{"formula": "Ta₈NiC₄S₈", "sg": "R-3m, no. 166", "xc": "PBEsol", "near-Fermi-level density of states (DOS, window half-width ≈ 0.4 eV) [states/eV per atom]": 0.339, "electron spin polarization in an energy window around E_F [%]": -6.62, "highest spin magnetic moment among all atomic sites [Bohr magnetons]": 0.451}
{"formula": "Ru₄Ag₂CuNi₅", "sg": "Cm, no. 8", "case": "Cm order with 44% unlike pairs", "xc": "PBEsol", "near-Fermi-level density of states (DOS, window half-width ≈ 0.4 eV) [states/eV per atom]": 1.449, "electron spin polarization in an energy window around E_F [%]": -3.48, "highest spin magnetic moment among all atomic sites [Bohr magnetons]": 0.510}
{"formula": "Mo₂CoPtAl₈", "sg": "R3, no. 146", "xc": "LAK", "near-Fermi-level density of states (DOS, window half-width ≈ 0.4 eV) [states/eV per atom]": 0.303}
{"formula": "ReMo3SSe7", "sg": "Pm", "xc": "r2SCAN+rVV10", "near-Fermi-level density of states (DOS, window half-width ≈ 0.4 eV) [states/eV per atom]": 0.228}
{"formula": "Hf6C2B", "sg": "P-31m", "case": "P-31m order with 67% unlike pairs", "xc": "PBEsol", "near-Fermi-level density of states (DOS, window half-width ≈ 0.4 eV) [states/eV per atom]": 0.730}
{"formula": "C₆H₈N₈Se₈", "sg": "C2/m, no. 12", "case": "at 3 GPa", "xc": "rVV10", "near-Fermi-level density of states (DOS, window half-width ≈ 0.4 eV) [states/eV per atom]": 0.160}
{"formula": "Ni₃Ag₂IrCu₉", "sg": "Cm, no. 8", "xc": "HSE06", "near-Fermi-level density of states (DOS, window half-width ≈ 0.4 eV) [states/eV per atom]": 0.272, "electron spin polarization in an energy window around E_F [%]": -7.66, "highest spin magnetic moment among all atomic sites [Bohr magnetons]": 0.928}
{"formula": "SnGe", "sg": "Pmma", "xc": "HSE06", "near-Fermi-level density of states (DOS, window half-width ≈ 0.4 eV) [states/eV per atom]": 0.054}